DFT results

In2Al2N3P (space group Pmm2), (001) biaxial strain, ε = +0.75%; r2SCAN; longest distance from N to its first shell of neighbours 2.195 Å; strain normal to the (001) plane -1.023 %
YGaAlN3 (space group Cm), -0.75% strain applied along the [001] axis; PBE; longest distance from N to its first shell of neighbours 2.011 Å; mean transverse strain 0.213 %
Zn2SnGeN4 (space group Pc), +0.75% strain applied along the [001] axis; PBE; longest distance from N to its first shell of neighbours 2.129 Å; mean transverse strain -0.193 %
anosovite-type tantalum(V) nitride, (001) biaxial strain, ε = -0.8%; PBE; longest distance from N to its first shell of neighbours 2.262 Å; strain normal to the (001) plane 0.629 %
ordered In0.25Ga0.75N (space group Amm2), (010) biaxial strain, ε = -0.5%; PBE; longest distance from N to its first shell of neighbours 2.135 Å; strain normal to the (010) plane 0.305 %
Ta2WCN2 (space group Amm2), (100) biaxial strain, ε = +1.6%; PBEsol; longest distance from N to its first shell of neighbours 2.234 Å; strain normal to the (100) plane -0.557 %
Ta2Nb3C2N3 (space group Amm2), (001) biaxial strain, ε = +3.6%; r2SCAN; longest distance from N to its first shell of neighbours 2.312 Å; strain normal to the (001) plane -1.980 %
Ca4GeN4 (space group P21/c), (010) biaxial strain, ε = -3%; r2SCAN; longest distance from N to its first shell of neighbours 1.931 Å; strain normal to the (010) plane 1.619 %
ordered Sc0.8In0.2N (space group C2/m), (001) biaxial strain, ε = +1.6%; PBE; longest distance from N to its first shell of neighbours 2.380 Å; strain normal to the (001) plane -0.958 %
ordered Si2.5Ge0.5N4 (space group Pm), (001) biaxial strain, ε = +4.5%; PBE; longest distance from N to its first shell of neighbours 1.881 Å; strain normal to the (001) plane -3.232 %
HfVN2 (space group Pmmm), (001) biaxial strain, ε = -0.75%; PBE; longest distance from N to its first shell of neighbours 2.195 Å; strain normal to the (001) plane 0.262 %
Ta3CN2 (space group Pmm2); PBEsol; longest distance from N to its first shell of neighbours 2.178 Å
ZrTi5N6 (space group C2/m), -2% biaxial strain in the (001) plane; r2SCAN; longest distance from N to its first shell of neighbours 2.192 Å; strain normal to the (001) plane 1.441 %
Hf3Zr3C2N2 (space group Pm), (010) biaxial strain, ε = -0.8%; LDA; longest distance from N to its first shell of neighbours 2.295 Å; strain normal to the (010) plane 0.392 %
In2Ga3AlN6 (space group Cm), (100) biaxial strain, ε = +1.2%; PBE; longest distance from N to its first shell of neighbours 2.202 Å; strain normal to the (100) plane -0.934 %
BAlNSb (space group Pmm2), at 3 GPa; PBEsol; longest distance from N to its first shell of neighbours 1.566 Å; change in volume -3.528 %
BaCaNI (space group Pmm2), at 4 GPa; PBEsol; longest distance from N to its first shell of neighbours 2.464 Å; change in volume -10.24 %
YSc4N5 (space group Immm), (001) biaxial strain, ε = -3%; PBE; longest distance from N to its first shell of neighbours 2.366 Å; strain normal to the (001) plane 1.537 %
TaNb2N3 (space group Amm2), -1% uniaxial strain along [100]; PBE; longest distance from N to its first shell of neighbours 2.220 Å; mean transverse strain 0.212 %
GaAl4BN6 (space group Cm), at 9 GPa; PBE; longest distance from N to its first shell of neighbours 1.943 Å; change in volume -4.004 %
Ge5SiN8 (space group Pm), +1% biaxial strain in the (100) plane; PBEsol; longest distance from N to its first shell of neighbours 1.880 Å; strain normal to the (100) plane -0.841 %
TiTa2Nb2N5 (space group C2/m), (001) biaxial strain, ε = -1%; PBE; longest distance from N to its first shell of neighbours 2.301 Å; strain normal to the (001) plane 0.776 %
Ga2Al2N3Sb (space group Pm), (001) biaxial strain, ε = -0.75%; r2SCAN; longest distance from N to its first shell of neighbours 1.963 Å
disilicon dinitride oxide (space group Cmc21), +2% strain applied along the [001] axis; PBEsol; longest distance from N to its first shell of neighbours 1.739 Å; mean transverse strain -0.227 %